compound, space group, method, remark, formation energy [eV per atom], experiment
Mg3ScGaO6, "R3m, rhombohedral", HSE06, doubtful: it includes the strain energy of another functional's geometry, -2.8, -
Ti2PdTe3Se3, "R3, rhombohedral", HSE06, doubtful: it includes the strain energy of another functional's geometry, -0.8, -
ordered Mg0.2Hg0.8Se0.4Te0.6, "I-4m2, tetragonal", PBEsol, -, -0.4, -
Rb4OBrI, "I4mm, tetragonal", HSE06, doubtful: it includes the strain energy of another functional's geometry, -1.4, -
VZr2S3Se3, P3m1, PBEsol, doubtful: it includes the strain energy of another functional's geometry, -1.2, -
NaScPb2O6, R3, MS2, doubtful: it includes the strain energy of another functional's geometry, -1.8, -
Ti3AlN2 MAX phase, -, AM05, doubtful: it includes the strain energy of another functional's geometry, -1.4, -
Mg2OS, "Pmmn, orthorhombic", LDA, -, -2.3, -
CaHgBr2, R-3m, PBEsol, -, -1.5, -
Cs2HfCl4Br2, "C2/m, monoclinic", r2SCAN+D3(BJ), -, -2.3, -
LuScB2O6, "R-3, rhombohedral", r2SCAN, -, -3.3, -
CaCd2ZnTe4, "R3m, rhombohedral", r2SCAN, -, -0.8, -
Ba3Ga2O6, "I4/mmm, tetragonal", MACE-MPA-0 (machine-learned potential), -, -2.4, -
Cu2O3 (copper(III) oxide), "Fdd2, orthorhombic", PBEsol, doubtful: two programs disagree under PBEsol, -0.5, -
ZrTi2C, "Cmmm, orthorhombic", r2SCAN, -, -0.5, -
In2AuAg, Fm-3m, PBEsol, -, 0.0, -
AlB2-type MnB2, P6/mmm, optPBE-vdW, -, -0.3, "formation enthalpy = -94.1 kJ/mol (hexagonal, 298.15 K)"
SrRuCoAs2, I-4m2, r2SCAN, -, -0.7, -
YGaF6, "Fm-3m, cubic", r2SCAN, -, -3.7, -
Mg6AgSn, "P4/mmm, tetragonal", optB88-vdW, -, -0.1, -
Sr2Ca4TeSe5, "C2/m, monoclinic", PBEsol, doubtful: it relaxed to a cell whose proportions differ from the given one's by over 8%, -2.0, -
Zr2PtNiGe2, P-4m2, optB88-vdW, -, -0.9, -
CaMgZn2In, I-4m2, SG4, -, -0.2, -
ZrNiCuAl, "F-43m, cubic", PBEsol, -, -0.5, -
Rb2AuH5, "I4mm, tetragonal", LDA, doubtful: it includes the strain energy of another functional's geometry, -0.3, -
Na5PS, "P4/mmm, tetragonal", r2SCAN, -, -0.8, -
Sr2SnS3Se, "Ama2, orthorhombic", PBEsol, -, -1.4, -
SbAs3O4F4, "P1, triclinic", HSE06+D3(BJ), -, -1.7, -
Ir3Ru, "P4/mmm, tetragonal", SevenNet-0 (machine-learned potential), -, 0.0, -
Hf2NiS4, "Cm, monoclinic", r2SCAN+rVV10, -, -1.6, -
BeZnGe2Sb3P, P1, HSE06, doubtful: it includes the strain energy of another functional's geometry, -0.1, -
Pd5Sn7, "I4mm, tetragonal", HSE06, -, -0.5, -